DFT results

## InGaAlAs3 [P3m1]
GFN1-xTB (tight binding) results
volume: 23.8 Å³ per atom